DFT results

According to the study of adsorption in HSE06 (starting from r2SCAN's structures), the (001) surface of Ag2CdO4 (space group I41/amd) has a HSE06 adsorption energy of H of -1.68 eV. At the r2SCAN level, Sr$_2$YRuO$_6$ (space group P2$_1$/c, no. 14) shows a formation energy from the elements of -2.73 eV/atom. At the r2SCAN level, SnVO$_4$ (space group I4$_1$md, no. 109) shows a bulk elastic modulus of 206 GPa. According to r2SCAN, Mn$_2$Co$_3$Ga (space group Immm, no. 71) has a formation energy from the elements of -0.18 eV/atom. At the r2SCAN level, the (20$\bar{2}$1) surface plane of Sr$_{17}$MgCu$_{18}$P$_{18}$ (space group P$\bar{3}$m1, no. 164) shows a γ$_{surf}$ of 1.01 J m⁻². At the r2SCAN level, the (11$\bar{2}$0) surface plane of GdPdAl (space group P$\bar{6}$2m, no. 189) shows a γ$_{surf}$ of 1.31 J m⁻². At the HSE06 level, In4SeS5 (space group Imma) shows a calculated energy band gap of 1.36 eV. At the r2SCAN+D4 level, LiPt$_2$Bi$_4$ (space group R$\bar{3}$m, no. 166) shows a G of 19 GPa and an elastic modulus of 51 GPa. According to r2SCAN, K$_2$Nb$_5$O$_9$ (space group P4/mmm, no. 123) has a formation energy from the elements of -2.56 eV/atom. According to r2SCAN, Sr$_3$Cu$_2$O$_5$ (space group Immm, no. 71) has a formation energy from the elements of -2.16 eV/atom. According to RPA on RPBE's orbitals, for r2SCAN's lowest face, ZrTaN (space group P4/nmm, no. 129) has a RPA surface energy of 2.09 J m⁻². At the r2SCAN+U level, Cu$_2$Mn(AsO$_4$)$_2$ (space group P$\bar{1}$, no. 2) shows a magnetic moment per atom of 0.00 μ_B/atom. At the HSE06 level, PbTi$_2$O$_6$ (space group C2/m, no. 12) shows a calculated E$_g$ (direct) of 2.54 eV. According to r2SCAN+rVV10, Sb$_3$O$_4$F (space group P2/c, no. 13) has a formation energy from the elements of -1.62 eV/atom. At the r2SCAN level, the (111) surface of CaScPd2 (space group P4/mmm) shows a work function φ of 3.08 eV. According to r2SCAN, BaCuSeF (space group P4/nmm, no. 129) (gap: HSE06, wavelength: 589, thickness: 500) has a calculated Kane parameter E$_p$ for the transition across the lowest direct bandgap of 0.00 eV. At the PBEsol level, orthorhombic MgGeN$_2$ (space group Pna2$_1$, no. 33) shows a G of 84 GPa and an elastic modulus of 213 GPa. According to r2SCAN+U, the (110) surface of Fe2V4O13 (space group P21/c) has a H adsorption energy at an anion site of -1.33 eV. At the PBEsol level, IrGe (space group Pnma) shows a G of 65 GPa and an elastic modulus of 174 GPa. According to r2SCAN+rVV10, the (101) surface of Ag4SnSe5 (space group I4/m) has a γ$_{surf}$ of 0.57 J m⁻². According to r2SCAN+rVV10, Er$_2$Tl$_3$In$_3$ (space group Pmmm, no. 47) (remark: 4f moments left out) has a magnetic moment per atom of 0.00 μ_B/atom. At the HSE06 level, Al$_2$Te$_3$ (space group Cc, no. 9) shows a calculated E$_g$ (direct) of 2.24 eV and a calculated fundamental gap including spin–orbit effects of 1.93 eV. When Al2Te3 (hexagonal, P63mc) is measured, the band gap is 2.2 eV. When Al2Te3 (phase not stated) is measured, the band gap is 2.5 eV. At the r2SCAN+rVV10 level, Sr$_2$Cu$_2$ZrSe$_5$ (space group C2/m, no. 12) shows a bulk elastic modulus of 56 GPa. According to r2SCAN, MoCoPt$_2$ (space group P4/mmm, no. 123) has a bulk elastic modulus of 255 GPa.